DFT results

Compound & Functional & Remark & ε_∞ & Static dielectric constant \\
\hline
amorphous Ag7Sb43Se50 (at.%) & r2SCAN+rVV10 & a learned potential made the glass & 13.5 & 32.5 \\
amorphous (SiO2)0.59(Al2O3)0.102(B2O3)0.102(MgO)0.205 & r2SCAN+rVV10 & a learned potential made the glass & 2.37 & 5.70 \\
amorphous (HfO2)0.701(Al2O3)0.299 & r2SCAN+rVV10 & a learned potential made the glass & 3.68 & 14.7 \\
amorphous (SiO2)0.56(MgO)0.39(TiO2)0.05 & r2SCAN+rVV10 & a learned potential made the glass & 2.62 & 6.97 \\